Within r²SCAN on HSE06 geometries, the vacancy-Y pair (V_O–Y_Hf) in HZO (#7) (polar orthorhombic phase, alternating Hf/Zr (001) layers, charge state 0, S = 1/2, O site coordinated by 2 Hf and 1 Zr (average distance 2.11 Å), approximately C1 symmetry) is found to have a net spin on all the Hf atoms of 0.15 electrons, a net spin on all the O atoms of 0.34 electrons, a net spin on all the Y atoms of 0.19 electrons and a net spin on all the Zr atoms of 0.31 electrons.
Within r²SCAN on HSE06 geometries, the Zr-Si pair (Zr_Hf–Si_Hf) in o-hafnia (#29) (+1 charge state, S = 1/2, symmetry close to C1) (remark: the electron may be partly the host's own) is found to have a net spin on all the Hf atoms of -0.01 electrons, a net spin on all the O atoms of 1.02 electrons, a net spin on all the Si atoms of -0.01 electrons and a net spin on all the Zr atoms of 0.00 electrons.